Task: estimate the HSE06 hybrid DFT result for the cadmium mercury zinc selenide Cd$_{2}$HgZnSe$_{4}$ (No. 44).
Answer: calculated band gap 1.08 eV